First-principles data

With HSE06 ΔSCF on r²SCAN geometries, we obtain for the gallium–hydrogen complex (Ga_Si–H_i) in 4H-carborundum [P6_3mc, No. 186] (4H polytype, charge 0, on the Si site with 4 C at 1.89 to 1.90 Å, atom: C with 1 H at 1.10 Å and 3 Si at 1.87 to 1.89 Å, 1.1 Å from the defect) (remark: such values missed their lab check; it made C-H's shift too negative) a core-level C 1s binding-energy shift (relative to the same site in the perfect crystal) of 0.55 eV and a core-level C 1s binding-energy shift (relative to the mean over C's sites in the perfect crystal) of 0.58 eV.